First-principles data

DFT-r2SCAN gives Au3NaO4 (Pm-3n) a shear modulus μ of 27 GPa and a tensile modulus of 78 GPa.